Simulation summary

Task: estimate the r2SCAN result for the magnesium platinum silicide Mg$_2$PtSi$_2$ (C2/m, monoclinic).
Answer: bare Drude plasma energy 4.59 eV, lowest principal unscreened plasma frequency 3.35 eV, lowest plasmon excitation energy 17.21 eV, total solar absorptance of an opaque surface 45 %, daylight transmittance of a 10 nm film 25 % and width of the hyperbolic region 0.00 eV

Q: What does r2SCAN give for intermetallic MgRh$_3$In$_2$ (P4/mmm, tetragonal)?
A: The resistivity–mean free path product along the worst axis is 23.8 ×10⁻¹⁶ Ω m².

Q: What does r2SCAN give for intermetallic CoZn (P4/mmm, tetragonal)?
A: The ε″ (interband, 0.5 eV) is 43, the ε″ (interband, 0.75 eV) is 47, the ε″ (interband, 1 eV) is 57, the ε″ (interband, 1.25 eV) is 48, the ε″ (interband, 1.5 eV) is 31 and the ε″ (interband, 2 eV) is 16.

Task: estimate the r2SCAN result for CaLa3Mg2 (P4/mmm).
Answer: bare Drude plasma energy 2.17 eV, lowest principal unscreened plasma frequency 0.94 eV, lowest plasmon excitation energy 10.09 eV, quasi-static Q$_{LSPR}$ (−ε$_1$/ε$_2$) at 633 nm 0.68, total solar absorptance of an opaque surface 37 % and daylight transmittance of a 10 nm film 33 %

Q: What does r2SCAN + spin-orbit coupling give for the sodium lithium cerium chloride NaLiCeCl$_6$ (P$\bar{3}$1c, trigonal)?
A: The E$_g$ (r2SCAN+SOC) is 1.74 eV.

Q: What does r2SCAN give for Ba$_2$La$_3$Cu$_2$CmO$_{10}$ (Amm2, orthorhombic)?
A: The valence band effective density of states N$_v$ at 300 K is 1.6e+20 cm⁻³, the valence-band separation E$_{v1}$ − E$_{v2}$ within the VBM spin channel is 0.10 eV and the energy offset to the valence-band maximum of the other spin channel is 0.52 eV.

Task: estimate the r2SCAN result for the calcium rhodium silver nitride Ca$_2$RhAgN (P4/mmm, tetragonal).
Answer: modulus of rigidity (G) 43.7 GPa, Young's modulus (Y) 111 GPa, lateral contraction ratio ν 0.27, density 5.29 g/cm³, bulk modulus B 72.9 GPa and universal anisotropic index 1.6

Task: estimate the r2SCAN+rVV10 result for the europium magnesium antimonide EuMg$_2$Sb$_2$ (P$\bar{3}$m1, trigonal).
Answer: valence-band separation E$_{v1}$ − E$_{v2}$ within the VBM spin channel 0.00 eV